Within PBEsol (partly with r2SCAN force constants) + T-matrix and Boltzmann transport, palladium on the silicon site in 4H-silicon carbide (4H polytype, hexagonal (h) Si site, charge +2, no free-carrier scattering, 1e20 defects/cm³, averaged over directions) (remark: the same calculation in r2SCAN missed its lab check on dopants that give free carriers; the defect's scattering is probably a little low; from a small supercell, whose images affect the defect strongly) is found to have a reduction of the lattice thermal conductivity at 300 K of 64 % and an added thermal resistivity at 300 K of 4.2 m K/kW.

Within HSE06 (partly with r2SCAN force constants) + T-matrix and Boltzmann transport, molybdenum on the indium site in zinc-blende indium arsenide (charge +1, 2 unpaired electrons, no free-carrier scattering, 1e20 defects/cm³) (remark: the same calculation in r2SCAN missed its lab check on dopants that give free carriers; the defect's scattering is probably a little low; leaves out scattering by the defect's spin or reorientation) is found to have a reduction of the lattice thermal conductivity at 300 K of 24 % and an added thermal resistivity at 300 K of 12 m K/kW.